First-principles data

According to B3LYP-D4/C-PCM with no outer waters, [Ta(C4H3O5)(OH)3]⁻ in aqueous solution (distorted octahedral, singlet, ligand bound by 1 alcohol O and 2 carboxyl O; ligand, in any protonation state: L-malate) has a d(Ta–O, ligand alcohol) of 1.970 Å, a shortest Ta–O(carboxyl) bond length of 2.138 Å, a longest bonded Ta–O(carboxy) distance of 2.156 Å, a shortest Ta–O(hydroxide) distance of 1.929 Å and a Ta–OH bond length (max) of 1.938 Å.